Task: estimate the r2SCAN+U result for NiNbO4 (P2/c).
Answer: magnetic moment per atom 0.17 μ_B/atom

Q: What does r2SCAN+U give for SrMn(PO4)2 (P-3)?
A: The closest P–O contact distance is 1.51 Å, the closest Mn–O contact distance is 1.88 Å and the closest Sr–O contact distance is 2.78 Å.

Q: What does r2SCAN+rVV10 give for Rb8SnO6 (P63cm)?
A: The Vzz at the Sn nucleus is 2.69 ×10²¹ V/m² and the asymmetry parameter η of the Sn EFG tensor is 0.00.

Q: What does DFT (r2SCAN) give for Mg2NbRh3 (P-3m1)?
A: The interband imaginary permittivity ε″ at 0.5 eV is 88, the interband imaginary permittivity ε″ at 0.75 eV is 67, the interband imaginary permittivity ε″ at 1 eV is 43, the interband imaginary permittivity ε″ at 1.25 eV is 30, the interband imaginary permittivity ε″ at 1.5 eV is 25 and the interband imaginary permittivity ε″ at 2 eV is 21.

Q: What does DFT (r2SCAN) give for La2MgIn9 (P4/mmm)?
A: The Vzz at the La nucleus is 0.41 ×10²¹ V/m², the asymmetry parameter η of the La EFG tensor is 0.00, the unsigned quadrupole coupling constant (QCC) of La is 2.04 MHz, the frequency of the uppermost La NQR line is 0.436 MHz, the Vzz at the Mg nucleus is -0.05 ×10²¹ V/m² and the asymmetry parameter η of the Mg EFG tensor is 0.00.

Q: What does DFT (r2SCAN) give for YMgPd4Ga2 (R-3m)?
A: The colour parameter L* is 80, the a* (CIELAB colour) is 8, the yellowness (b*) is 21 and the C* is 22.

Q: What does DFT (r2SCAN) give for Ca2(HF)2(AsF6)(HF2)2F (P4322)?
A: The mean Bader effective charge QB of Ca is 1.74 e, the mean Bader effective charge QB of As is 3.30 e, the mean Bader effective charge QB of H is 0.75 e and the mean Bader effective charge QB of F is -0.75 e.

Q: What does r2SCAN+SOC give for TiFeCoGa (F-43m)?
A: The r2SCAN gap with SOC is 0.07 eV.